Simulation summary

CdGa2O6Si [P-3m1, No. 164], neutral vacant Ga site (Va_{Ga}), calculated in a cell of 40 atoms by r2SCAN-L → calculated largest energy gap near the Fermi level 0.849 eV, calculated electronic gap between occupied and empty levels 0.000 eV